Calculated properties

MnFe2Cd [P4/mmm], Mg substituting for Mn, 1 in 8 / PET-OMat-S (machine-learned potential) / substitutional energy -0.27 eV